Computed values

* Si, substitutional antimony impurity neighboring a substitutional tellurium impurity, charge 0, spin 1/2, about C3v symmetry, nucleus: Te with 3 Si at 2.56 to 2.57 Å and 1 Sb at 3.25 Å, part of the defect, 2.56 Å from the atom with the most spin: PBEsol on HSE06 geometries (remark: the cell is far too small for this state; the isotropic part lacks core polarization; in a test radical the isotropic part was over 25% off the all-electron value) isotropic ¹²⁵Te hyperfine coupling a -1407 MHz, axial ¹²⁵Te hyperfine coupling b (A∥ = a + 2b) -30.5 MHz